| Crystal | Space group | Functional | Pugh's ratio B/G | Longitudinal sound velocity [km/s] | Transverse sound velocity [km/s] | Average sound velocity [km/s] | Debye characteristic temperature [K] | Minimal lattice thermal conductivity (k_min) [W/m-K] |
|---|---|---|---|---|---|---|---|---|
| monoclinic Ba11Cd6Sb12 | C2/m, No. 12 | r2SCAN+rVV10 | 1.53 | 3.35 | 1.98 | 2.20 | 198 | 0.37 |